{"formula": "WNbGeSi3", "sg": "Pm", "xc": "DFT-PBEsol", "mean atomic volume [Å3/atom]": 14}
{"formula": "Na2Ag3Cl5(010) surface", "sg": "C2/m", "case": "3.9 Å film", "xc": "HSEsol", "ionization potential [eV]": 6.6}
{"formula": "Cd5HgS6", "sg": "P3m1", "case": "As substituting for S (As_S) (site 1 of 6), 1 in 18", "xc": "DFT-PBEsol", "a-axis length [Å]": 4.127, "cell length c [Å]": 20.32, "average nearest-neighbor distance at the 4-coordinate dopant site [Å]": 2.573, "relative change in volume per atom [%]": 0.635}
{"formula": "BiSb3Te6", "case": "neutral antisite Sb on the Te sublattice (Sb_Te) (site 4 of 6) in a sheet, 20-atom cell", "xc": "PBE+D3", "calculated largest Eg near the Fermi energy [eV]": 0.569, "calculated energy of the lowest unoccupied state relative to the highest occupied state [eV]": 0.000}